{"compound": "tetragonal BeF₂", "space_group": "P4₁2₁2", "method": "r²SCAN", "electronic permittivity": 1.80}
{"compound": "monoclinic Cu₂HfS₅Sr₂", "space_group": "C2/m", "method": "r²SCAN", "electronic permittivity": 7.21, "lowest optical vibration at Γ [cm⁻¹]": 46, "highest vibration at Γ, with the longitudinal shift [cm⁻¹]": 341}